Simulation summary

Formula & System & Functional & Remark & Titanium 2p3/2 core-electron binding energy shift (ΔCEBE) from the same level in the substrate [eV] & Initial-state contribution to the Ti 2p3/2 core-level shift relative to the substrate peak [eV] & Core-hole screening contribution to the Ti 2p3/2 BE shift relative to the substrate signal [eV] \\
\hline
bare TiSi2 (001) substrate (C54 phase) & surface Ti atom (bonded to 8 Si, and to Xe of the adsorbate; 0.1 Å below the adsorbate-free surface's top heavy atom) beside reacted XeF2 (split into Xe (on Ti) and 2 × F (on Ti)), coverage 0.64 per nm² & r2SCAN ΔSCF on r2SCAN+rVV10 geometries & its lab check passed, but had no case like this; the thin slab distorts; the surface is metastable, as it has a lower form; other products may be lower & 0.34 & 0.66 & -0.32 \\